Calculated properties

formula, symmetry, system, theory, result
LaSbO3, P2_1/m, -, MACE-MPA-0 (machine-learned potential), frequency of the lowest Γ-point optical mode (negative values denote imaginary frequencies) -81.21 cm^-1
ordered In0.5Ga0.5Se, -, "2D form, -0.8% in-plane uniaxial strain perpendicular to the shortest lattice vector", PET-OMat-S (machine-learned potential), frequency of the lowest Γ-point optical mode (negative values denote imaginary frequencies) 40.47 cm^-1
AgYF2I2, R3m, -, SevenNet-l3i5+D3(BJ) (machine-learned potential), frequency of the lowest Γ-point optical mode (negative values denote imaginary frequencies) -58.48 cm^-1
GaY2BSb4, Pm, -, PET-MAD-S 1.6 (machine-learned potential), frequency of the lowest Γ-point optical mode (negative values denote imaginary frequencies) 52.49 cm^-1
rhombohedral K2Sn2O3, -, -, r2SCAN, frequency of the lowest Γ-point optical mode (negative values denote imaginary frequencies) -46.12 cm^-1
half-Heusler TiPtGe, F-43m, -, PBEsol, frequency of the lowest Γ-point optical mode (negative values denote imaginary frequencies) 199.7 cm^-1
ordered In0.25Ga0.5Al0.25Sb, R3m, -, PET-MAD-S 1.6 (machine-learned potential), frequency of the lowest Γ-point optical mode (negative values denote imaginary frequencies) 34.31 cm^-1
Ba2ZnWO6, Fm-3m, -1.2% uniaxial strain along [110], PBEsol, frequency of the lowest Γ-point optical mode (negative values denote imaginary frequencies) 95.64 cm^-1; one-third of the trace of the high-frequency dielectric tensor 4.998; static refractive index n(0) averaged over directions 2.236
La2TiBiO6, R3, -, MACE-MPA-0+D3(BJ) (machine-learned potential), frequency of the lowest Γ-point optical mode (negative values denote imaginary frequencies) 58.95 cm^-1
HfSnO4, P-4m2, -, PBE, frequency of the lowest Γ-point optical mode (negative values denote imaginary frequencies) 40.96 cm^-1; one-third of the trace of the high-frequency dielectric tensor 5.258; static refractive index n(0) averaged over directions 2.293
W6PtAl, P-4m2, -, PET-OMat-S (machine-learned potential), frequency of the lowest Γ-point optical mode (negative values denote imaginary frequencies) 58.46 cm^-1
ordered WGe0.5Si1.5, Cmmm, -2% strain applied along the [100] axis, SevenNet-0 (machine-learned potential), frequency of the lowest Γ-point optical mode (negative values denote imaginary frequencies) 69.37 cm^-1
Hg2AsI, R3m, -, PBE+D3(BJ), frequency of the lowest Γ-point optical mode (negative values denote imaginary frequencies) 17.51 cm^-1
K2ClF, P4/mmm, -, PET-MAD-S 1.6 (machine-learned potential), frequency of the lowest Γ-point optical mode (negative values denote imaginary frequencies) -69.13 cm^-1
AgCuIn2, P3m1, -, PBEsol, frequency of the lowest Γ-point optical mode (negative values denote imaginary frequencies) 37.89 cm^-1
Ga2NAs, P-4m2, [100]–[001] shear strain: +3.38%, PBEsol, frequency of the lowest Γ-point optical mode (negative values denote imaginary frequencies) 100.3 cm^-1
Ga4Al2P5Sb, Pm, -, PBEsol, frequency of the lowest Γ-point optical mode (negative values denote imaginary frequencies) 48.82 cm^-1
HgPbTe2, P4/mmm, -, PBEsol, frequency of the lowest Γ-point optical mode (negative values denote imaginary frequencies) 15.30 cm^-1
ordered In0.5Al0.5P0.5Sb0.5, P-4m2, -, r2SCAN, frequency of the lowest Γ-point optical mode (negative values denote imaginary frequencies) 49.72 cm^-1
ordered GdGa0.5Al0.5O3, R3, -, MACE-MPA-0 (machine-learned potential), frequency of the lowest Γ-point optical mode (negative values denote imaginary frequencies) 123.9 cm^-1
LiFeHf2O6, R3, -, PET-OMat-S (machine-learned potential), frequency of the lowest Γ-point optical mode (negative values denote imaginary frequencies) 114.6 cm^-1
FeCoNi2B4, Pmm2, -, PET-OMat-S (machine-learned potential), frequency of the lowest Γ-point optical mode (negative values denote imaginary frequencies) 151.6 cm^-1
ordered In0.5Ga0.5N, P-4m2, "uniaxially strained by +4.5% along [001], zero transverse strain", SevenNet-l3i5 (machine-learned potential), frequency of the lowest Γ-point optical mode (negative values denote imaginary frequencies) 140.9 cm^-1
ordered K0.5Li0.5Se, P6_3/mmc, -, PBEsol, frequency of the lowest Γ-point optical mode (negative values denote imaginary frequencies) -49.08 cm^-1
MgIn2S2Se2, C2, -, PET-OMat-S (machine-learned potential), frequency of the lowest Γ-point optical mode (negative values denote imaginary frequencies) 68.24 cm^-1
Zn3SeTe2, P3m1, -, PBEsol, frequency of the lowest Γ-point optical mode (negative values denote imaginary frequencies) 36.68 cm^-1
marcasite FeS2, Pnnm, "+2% biaxial strain in the (001) plane, other dimensions held", LDA, frequency of the lowest Γ-point optical mode (negative values denote imaginary frequencies) 205.9 cm^-1
ordered W0.5Mo0.5SSe, P-6m2, "uniaxially strained by +2% along [1-100], zero transverse strain", PET-OMat-S+D3(BJ) (machine-learned potential), frequency of the lowest Γ-point optical mode (negative values denote imaginary frequencies) 22.44 cm^-1
In4SbP3, P-43m, -, r2SCAN, frequency of the lowest Γ-point optical mode (negative values denote imaginary frequencies) 56.40 cm^-1
zinc blende indium(III) phosphide, F-43m, "biaxial ε_∥ = -1%, (001) plane", LDA, frequency of the lowest Γ-point optical mode (negative values denote imaginary frequencies) 309.6 cm^-1
InGaAlP3, P3m1, -, GFN1-xTB (tight binding), frequency of the lowest Γ-point optical mode (negative values denote imaginary frequencies) 49.99 cm^-1
SnTe2, -, sheet, PBEsol, frequency of the lowest Γ-point optical mode (negative values denote imaginary frequencies) 73.44 cm^-1